DFT results

Compound  Space group  Case  Functional  Remark  Result
Nb2N  P-31m  Mn migration by the vacancy mechanism, on Nb's site, paired with a vacancy of Nb  RPBE on r2SCAN geometries  -  magnetic moment of Mn (in the lowest state) 2.88 μB
β-Si3N4  -  C_{Si}–C_{Si} pair, total spin moment of 0 μB in the -2 charge state and 1 μB in the -3 charge state, with a metastable structure in the -2 charge state  DD-r2SCAN  it has rearranged away from the named sites; one charge is never the lowest (negative U); other motions may carry the capture; the carrier changes its orbital on the way; one vibration describes it poorly; such barriers missed their lab check, and real ones can be far lower  Marcus capture barrier (hole capture at charge -3) 0.40 eV
monoclinic HfO2  -  Nb_{Hf}–Si_{Hf} pair, total spin moment of 0 μB in the +1 charge state and 1 μB in the 0 charge state  HSE06 + one-dimensional multiphonon theory  other routes probably dominate; such values missed their lab check badly, and real capture can be far faster  direct multiphonon capture cross-section at 300 K (electron capture at charge +1) 3.6e-15 cm²; direct multiphonon capture cross-section at 150 K (electron capture at charge +1) 4.8e-15 cm²; direct multiphonon capture cross-section at 450 K (electron capture at charge +1) 4e-15 cm²; direct multiphonon capture coefficient at 300 K (electron capture at charge +1) 3.4e-08 cm³/s; activation energy of the capture cross-section near 300 K (electron capture at charge +1) 0.00 eV
biaxially strained (−1.5%) GaN(0001) with H termination outside the reaction site  -  reaction NH3(g) + CH3* → NH2* + CH4(g) (exchange with a surface group; the molecule's H atom bonds to the surface group's C atom, and the rest of the molecule stays on the surface) at a surface Ga atom, fractional H surface coverage 0.75, Ga-H at a neighbouring site, slab supercell with 1.02 nm² surface area per side  transition-state theory on HSE06-D3(BJ)//r2SCAN+rVV10  not checked against measurements  log10 of the rate of crossing the barrier in s⁻¹ (from the gas at 1 Torr, per free site, 700 °C) 3.8; log10 of the rate of crossing the barrier in s⁻¹ (from the gas at 1 Torr, per free site, 900 °C) 3.5; log10 of the rate of crossing the barrier in s⁻¹ (from the gas at 1 Torr, per free site, 1100 °C) 3.3; log10 of the rate constant of crossing the barrier in s⁻¹ (from the adsorbed state, 700 °C) 5.5; log10 of the rate constant of crossing the barrier in s⁻¹ (from the adsorbed state, 900 °C) 6.8; log10 of the rate constant of crossing the barrier in s⁻¹ (from the adsorbed state, 1100 °C) 7.8
cubic (zinc-blende) ZnS(110) with H2S adsorbed two-thirds molecularly and one-third dissociatively as SH and H, at one molecule per surface Zn site  -  band of the umbrella of CH3 bonded to Si (3 modes per cell) at the reacting site after the step S-H* + SiMe3(NMe2) → S-SiMe3* + HNMe2, cell area 1.2 nm²  rev-vdW-DF2  not checked against measurements; the product may have lower forms  infrared intensity (per cell, field normal to the surface) 8.7 km/mol
Ge(100)-(2×1), with one OH and one H on each dimer, and every OH on the same side of the row  -  F atom (bonded to Ge of the surface; one of 2 alike) of reacted F2 (split into 2 × F (on Ge)), coverage 0.78 per nm²  r2SCAN+rVV10  other products may be lower  bond length F-Ge (to the surface) 1.75 Å; height above the adsorbate-free surface's top heavy atom 0.2 Å
In-Zn-O in the amorphous phase (In:Zn at. ratio 1:3)  -  O atom (bonded to 3 Zn at 1.88 to 1.96 Å), quenched, defect-free, sample ID 5  r2SCAN meta-GGA  such values missed their lab check; a learned potential made the glass  quadrupole coupling C_Q of ¹⁷O 3.38 MHz; field-gradient asymmetry η 0.61
reactant complex of the gas-phase protolysis ScCp2Cl + N2H4 → Sc(NH2NH)Cp2 + HCl  -  total electron spin 0  ωB97M-V//ωB97X-D3(BJ)  not checked against measurements  enthalpy at 298 K relative to the separated reactants -105.5 kJ/mol
Cl-terminated Si(100)-(2×1) (one Cl per dimer atom)  -  etch step Cl2(g) → Cl (held as an anion, near the surface but with no covalent bond to it) + Cl (on the site's neighbour Si and the site's own Si), with the surface's Si-Si (the named bond) parted (the first reaction of Cl2 near the Si-Si back bond of (*Ge)(*Si)SiCl2; once the site has reacted with 1 Cl2; Ge in place of one of the site's Si neighbours), 1.18 nm² surface cell  transition-state theory on r2SCAN+rVV10  this method missed its lab check on barriers; another bond may react more easily; includes the strain of a crowded layer  log10 of the rate of crossing the barrier in s⁻¹ (from the gas at 1 Torr, per free site, 25 °C) -9.1; log10 of the rate of crossing the barrier in s⁻¹ (from the gas at 1 Torr, per free site, 250 °C) -4.1; log10 of the rate of crossing the barrier in s⁻¹ (from the gas at 1 Torr, per free site, 600 °C) -1.3; log10 of the rate constant of crossing the barrier in s⁻¹ (from the adsorbed state, 25 °C) -2.7; log10 of the rate constant of crossing the barrier in s⁻¹ (from the adsorbed state, 250 °C) 3.6
CoSi2 (cobalt silicide)  Fm-3m  (111) cleavage with Al replacing Co atoms at the fracture plane, C1 fluorite type, Al density 2.05 nm⁻² (1/4 planar primitive cells), cell kept neutral, split between atomic planes 1.53 Å apart, Si as the outermost layer on each side  r2SCAN meta-GGA  -  traction (at a rigid opening of 0.25 Å) 25.8 GPa; traction (at a rigid opening of 0.45 Å) 29.7 GPa; traction (at a rigid opening of 0.65 Å) 27.3 GPa; traction (at a rigid opening of 0.9 Å) 20.6 GPa; traction (at a rigid opening of 1.4 Å) 7.06 GPa; traction (at a rigid opening of 2.2 Å) 2.07 GPa
In-Zn-O in the amorphous phase (In:Zn at. ratio 1:2)  -  In atom (with a share of the trapped electrons; neighbours O at 2.08, 2.19 and 2.26 Å; nearest metal Zn at 2.62 Å; 3.16 Å from the defect) at interstitial H (charge -1; as a hydroxyl; nearest metals Zn at 2.4 Å, Zn at 2.5 Å, Zn at 2.5 Å, Zn at 2.5 Å and In at 3.1 Å)  r2SCAN meta-GGA  not checked against measurements; a learned potential made the glass; it may ionize in a larger cell; metals trap two of the electrons, and in HSE06 such forms are almost never as stable as charge +1; includes a lasting rearrangement of the glass; without the cell's charged background, about 0.2 eV higher per unit of positive charge; with the core hole its sign may differ  initial-state In 1s binding-energy shift (relative to its element's mean in the defect-free film) 0.07 eV; initial-state In 1s binding-energy shift (relative to the same atom without the defect) 0.02 eV
the gas-phase protolysis Rh(CH2CHCHCH2)Cp + CH3SH → Rh(CH2CHCHCH2)(CH3S) + CpH  -  -  ωB97X-D3(BJ)  -  activation entropy at 298 K and 1 bar (from separated reactants, singlet path) -169.1 J/(mol K); zero-point contribution to the activation enthalpy (from separated reactants, singlet path) -5.4 kJ/mol